Calculated properties

With DFT (r2SCAN), we obtain for a (201)-oriented surface of SrCaHgSn (P4/nmm) a surface energy per unit area of 0.62 J m-2.
Calculations on a (101)-oriented surface of ordered MgSe0.5S0.5 (I-42d) with DFT (r2SCAN) yield a surface energy per unit area of 0.75 J m-2.
Calculations on the (10-13) surface of Hf2BiS (P63/mmc) with DFT (r2SCAN) yield a surface energy per unit area of 0.85 J m-2.
Calculations on a (100)-oriented surface of HgBeTe2 (Pna2_1) with r²SCAN+rVV10 yield a surface energy per unit area of 0.34 J m-2.